Calculated properties

r2SCAN predicts that AlCu(001) (No. 51) (slab: large) has an adsorption energy E_ads of Cl at the r2SCAN level of -0.95 eV.